DFT results

## RbNiBr3 (space group P63/mmc), (11-20) surface, 10.9 Å film
HSE06 hybrid DFT results
remark: not the ground state
highest spin moment of any atom: 1.648 μ_B

## NbTl₂CsTe₄ (space group I-42m), (1 0 0) surface plane, 12.3 Å thick film
HSE06 hybrid DFT results
E_surf: 0.1 J/m^2

## Pd₄Sr₃Sb₄ (space group Immm), point defect Pdᵢ⁰, 33-site supercell, all Δμ = 0 relative to the elemental phases
r2SCAN meta-GGA results
E_form: 0.0 eV

## Sc2HfP2 (space group P4/mbm), (101) surface, 12.7 Å film
HSE06 hybrid DFT results
theoretical energy gap: 0.0 eV

## HgO (space group P3₂21), point defect As_Hg, 1 out of 12
HSE06 hybrid DFT results
remark: doubtful: it includes the strain energy of another functional's geometry
substitutional energy: -0.5 eV

## Al₂AgAu₂Sr (space group P-3m1), (11-20) surface plane, 8.8 Å thick film
HSE12s results
near-Fermi-level density of states (DOS, window half-width ≈ 0.2 eV): 0.396 states/eV per atom

## ZrTa2NbN4 (space group P-6m2), (11-20) surface, 4.5 Å film
r²SCAN+D3(BJ) results
theoretical energy gap: 0.0 eV

## Sc2SiS (space group R-3m), (11-20) surface, 7.4 Å film
r²SCAN+rVV10 results
E_surf: 1.6 J/m^2

## thiospinel FeLu₂S₄, point defect Al_Fe, 1 out of 4
DFT (PBEsol) results
a-axis length: 10.62 angstrom
average distance from the dopant site to its 4 nearest neighbors: 2.294 angstrom
relative change in volume per atom: -0.084 %

## MgLaRhSi2 (space group I-4m2), (100) surface, 8.2 Å film
HISS results
near-Fermi-level density of states (DOS, window half-width ≈ 0.2 eV): 0.486 states/eV per atom

## Ga₇InSe₅S₃ (space group P1), point defect Br_S (site 3 of 3), 1 out of 6
PBEsol+D3 results
remark: doubtful: the moment doesn't fit the electron count, so bands are partly filled on this k-mesh
total magnetic moment per cell: 0.778 μ_B
highest spin moment of any atom: 0.070 μ_B

## VNaCs₂I₆ (space group P-3m1), point defect Arᵢ⁰, 30 atoms per supercell
r2SCAN meta-GGA results
remark: doubtful: the cells may be in different spin or electronic states, so their differences needn't come from the stated change
near-Fermi-level density of states (DOS, window half-width ≈ 0.4 eV): 0.109 states/eV per atom